Calculated properties

According to r²SCAN+rVV10, a (100)-oriented TiO2/HfO2 superlattice in the rutile structure (stress-free P2 phase, 3/3 cation-plane repeat, a, b, c directions of ideal rutile) (remark: not checked against measurements; the cell is polar, so this may be a frozen ferroelectric's response; undoped rutile TiO2 comes out much too soft) has an ionic polarisation using formal charges of 19.0 μC cm⁻².

At the DFT (LDA) level, anatase TiO2 co-doped with 1 In and 1 Sb on Ti sites per 8 formula units (space group P1, fully optimized lattice, most stable atomic arrangement found, axes referred to ideal anatase with a ≤ b) (remark: not checked against measurements; the cell is polar, so this may be a frozen ferroelectric's response; includes local shifts around the defects) shows an ionic polarisation using formal charges of 2.4 μC cm⁻².

At the DFT-PBEsol level, Ca-substituted perovskite BaTiO3 (6 Ca on Ba sites per 8 formula units) (single SQS cell, stress σ = 0, SG P42mc, pseudocubic setting with a ≤ b ≤ c) (remark: not checked against measurements; the perovskite cell's tilts and polarity may come from its cation order; the cell is polar, so this may be a frozen ferroelectric's response; includes local shifts around the defects) shows an ionic polarisation using formal charges of 31.5 μC cm⁻².

At the r²SCAN+rVV10 level, a coherent, periodic (111) multilayer of perovskite-phase SrTiO3 and CaZrO3 (2 and 2 cation planes in turn, stress-free, space group R3, pseudocubic axes a ≤ b ≤ c) (remark: not checked against measurements; the cell is polar, so this may be a frozen ferroelectric's response; omits the quantum motion that keeps real SrTiO3 non-polar) shows an ionic polarisation using formal charges of 30.2 μC cm⁻².

At the DFT-PBEsol level, a (001) superlattice of anatase TiO2 and ZrO2 (3 and 1 cation planes in turn, stress-free, space group C2, the ideal anatase cell's axes a ≤ b) (remark: not checked against measurements; the cell is polar, so this may be a frozen ferroelectric's response) shows an ionic polarisation using formal charges of 4.2 μC cm⁻².

According to DFT (LDA), Hf-substituted perovskite SrTiO3 (3 Hf on Ti sites per 8 formula units) (one special quasirandom structure, stress-free, space group P1, pseudo-cubic axes ordered a ≤ b ≤ c) (remark: not checked against measurements; the cell is polar, so this may be a frozen ferroelectric's response; omits the quantum motion that keeps real SrTiO3 non-polar; includes local shifts around the defects) has an ionic polarisation using formal charges of 9.9 μC cm⁻².

According to r²SCAN+rVV10, a coherent, periodic (001) multilayer of perovskite-phase SrTiO3 and BaTiO3 (1 and 1 cation planes in turn, stress-free, space group Cm, pseudocubic axes a ≤ b) (remark: not checked against measurements; the cell is polar, so this may be a frozen ferroelectric's response; omits the quantum motion that keeps real SrTiO3 non-polar) has an ionic polarisation using formal charges of 18.1 μC cm⁻².

According to DFT (LDA), perovskite SrTiO3 with 1 La for Sr and 1 Al for Ti in 4 formula units (lowest arrangement found, (001) film clamped to the lattice of SrMoO3, space group P1, pseudocubic axes a ≤ b) (remark: not checked against measurements; for one orientation of the dopants; the cell is polar, so this may be a frozen ferroelectric's response; omits the quantum motion that keeps real SrTiO3 non-polar; includes local shifts around the defects) has an ionic polarisation using formal charges of 9.1 μC cm⁻².

At the DFT (LDA) level, TiO2 in the rutile structure with Ti partially replaced by In and Ta (1 and 1, respectively, in 8 formula units) (lowest in energy of the arrangements tried, relaxed to σ_ij = 0, Cm space group, indexed on the ideal rutile cell with a ≤ b) (remark: not checked against measurements; functionals give different space groups; the cell is polar, so this may be a frozen ferroelectric's response; undoped rutile TiO2 comes out much too soft; includes local shifts around the defects) shows an ionic polarisation using formal charges of 4.0 μC cm⁻².

At the r²SCAN+rVV10 level, anatase TiO2 co-doped with 1 Mg and 2 Ta on Ti sites per 8 formula units (most stable of the configurations considered, cell and ions relaxed without stress, Cm (No. 8), a ≤ b along the ideal anatase axes) (remark: not checked against measurements; the cell is polar, so this may be a frozen ferroelectric's response; includes local shifts around the defects) shows an ionic polarisation using formal charges of 2.4 μC cm⁻².

At the DFT (LDA) level, rutile TiO2 with 1 Dy for Ti and 1 F for O in 8 formula units (lowest arrangement found, stress-free, space group Cm, the ideal rutile cell's axes a ≤ b) (remark: not checked against measurements; the cell is polar, so this may be a frozen ferroelectric's response; its symmetry isn't settled; undoped rutile TiO2 comes out much too soft; includes local shifts around the defects) shows an ionic polarisation using formal charges of 11.1 μC cm⁻².

According to r²SCAN+rVV10, RP Ba2TiO4 ((001) film at 0% biaxial strain, space group Fmm2, the ideal Ruddlesden-Popper cell's axes a ≤ b) (remark: not checked against measurements; functionals disagree on whether it's polar; the cell is polar, so this may be a frozen ferroelectric's response) has an ionic polarisation using formal charges of 7.8 μC cm⁻².

At the DFT-PBEsol level, the 8-formula-unit perovskite SrHfO3 cell containing 2 Ta in place of Hf and 1 vacant Sr site (most stable configuration found, fully relaxed, P1 symmetry, pseudocubic a ≤ b ≤ c) (remark: not checked against measurements; the cell is polar, so this may be a frozen ferroelectric's response; includes local shifts around the defects) shows an ionic polarisation using formal charges of 3.4 μC cm⁻².

According to DFT-PBEsol, Ruddlesden-Popper Sr4Ti3O10 with 2 La for Sr and 2 Al for Ti in 2 formula units (lowest arrangement found, stress-free, space group P1, the ideal Ruddlesden-Popper cell's axes a ≤ b) (remark: not checked against measurements; functionals disagree on whether it's polar; the cell is polar, so this may be a frozen ferroelectric's response; includes local shifts around the defects) has an ionic polarisation using formal charges of 1.4 μC cm⁻².

According to DFT-PBEsol, anatase TiO2 co-doped with 2 In and 1 Mo on Ti sites per 8 formula units (space group P1, fully optimized lattice, most stable atomic arrangement found, axes referred to ideal anatase with a ≤ b) (remark: not checked against measurements; the cell is polar, so this may be a frozen ferroelectric's response; includes local shifts around the defects) has an ionic polarisation using formal charges of 5.0 μC cm⁻².

At the r²SCAN+rVV10 level, NaTaO3 perovskite ((001) film at -3% biaxial strain, space group Pna21, pseudocubic axes a ≤ b) (remark: not checked against measurements; the cell is polar, so this may be a frozen ferroelectric's response; the soft mode is very sensitive to the pseudopotentials) shows an ionic polarisation using formal charges of 11.2 μC cm⁻².